{"compound": "LiSc2Ge", "space_group": "#225", "method": "BEEF-vdW", "net moment [μB/atom]": 0.00}
{"compound": "MnOs", "space_group": "I41/amd", "method": "r2SCAN", "net moment [μB/atom]": 0.00}
{"compound": "Rb3LaF6", "space_group": "#163", "method": "r2SCAN", "net moment [μB/atom]": 0.00}
{"compound": "Na3YCu2Se4", "space_group": "#11", "method": "HSE06", "net moment [μB/atom]": 0.00}
{"compound": "MnS", "space_group": "#194", "method": "r2SCAN+rVV10", "net moment [μB/atom]": 0.00}
{"compound": "CrP2O7", "space_group": "#4", "method": "r2SCAN+rVV10", "net moment [μB/atom]": 0.20}
{"compound": "Cu4Au2O7", "space_group": "#5", "method": "r2SCAN", "net moment [μB/atom]": 0.00}
{"compound": "BaBeO2", "space_group": "#122", "method": "HSE06", "net moment [μB/atom]": 0.00}